{"compound": "boron nitride", "space_group": "F-43m, no. 216", "system": "Ta at an interstitial site, atoms exchanged with reservoirs of the pure elements", "method": "hybrid DFT (HSE06)", "remark": "a lower state may be missing; not converged with the cell's size; a hybrid suits this metal reservoir poorly; not checked against measurements", "E_f(q = -1, EF = E_VBM) [eV]": 24.61}
{"compound": "cubic aluminum phosphide", "system": "Na at an interstitial site, growth conditions chosen to minimise the dopant's formation energy, Na chemical potential -0.32 eV referenced to the element", "method": "r²SCAN with HSE06 band edges + a hydrogenic model with r²SCAN's band mass", "remark": "a lower state may be missing; not checked against measurements", "E_f(q = 0, EF = E_VBM) [eV]": 2.39}
{"compound": "zinc-blende GeSi", "space_group": "F-43m", "system": "Br on Ge's site, with the pure elements as reservoirs", "method": "hybrid DFT (HSE06)", "remark": "not checked against measurements", "E_f(q = +2, EF = E_VBM) [eV]": 2.76}
{"compound": "C-type yttrium oxide", "system": "substitutional Pt on the Y site, 24d site, coordinated by 6 O at 2.28 Å on average, elemental reservoirs", "method": "hybrid DFT (HSE06)", "remark": "a hybrid suits this metal reservoir poorly; not checked against measurements", "E_f(q = -1, EF = E_VBM) [eV]": 12.36, "E_f(q = -3, EF = E_VBM) [eV]": 20.12}
{"compound": "rutile titanium dioxide", "system": "substitutional H on the O site, dopant-favourable growth limit, (Δμ_H, Δμ_O) = (-0.71, -3.71) eV with respect to the elements", "method": "r²SCAN with HSE06 band edges", "remark": "not checked against measurements", "E_f(q = +1, EF = E_VBM) [eV]": -1.58, "defect formation energy at mid-gap [eV]": 0.10}
{"compound": "calcium fluoride", "space_group": "Fm-3m, no. 225", "system": "C at an interstitial site, growth conditions chosen to minimise the dopant's formation energy, C chemical potential 0 eV referenced to the element", "method": "r²SCAN with HSE06 band edges", "remark": "a lower state may be missing; not checked against measurements", "E_f(q = +2, EF = E_VBM) [eV]": -0.23, "E_f(q = +1, EF = E_VBM) [eV]": 3.10, "E_f(q = 0, EF = E_VBM) [eV]": 7.71, "E_f(q = -1, EF = E_VBM) [eV]": 14.45, "E_f(q = -2, EF = E_VBM) [eV]": 21.69, "defect formation energy at mid-gap [eV]": 7.71}
{"compound": "cubic strontium titanate", "space_group": "Pm-3m, no. 221", "system": "substitutional H on the O site, dopant-favourable growth limit, (Δμ_H, Δμ_O) = (-0.71, -5.39) eV with respect to the elements", "method": "r²SCAN with HSE06 band edges + a hydrogenic model with r²SCAN's band mass", "remark": "not checked against measurements", "E_f(q = 0, EF = E_VBM) [eV]": -0.22}
{"compound": "romarchite (tin monoxide)", "system": "substitutional B on the Sn site, dopant-favourable growth limit, (Δμ_B, Δμ_Sn) = (-2.13, 0) eV with respect to the elements", "method": "r²SCAN+rVV10 with HSE06 band edges + a hydrogenic model with r²SCAN's band mass", "remark": "an unsure finite-size correction; not checked against measurements", "E_f(q = 0, EF = E_VBM) [eV]": 1.95}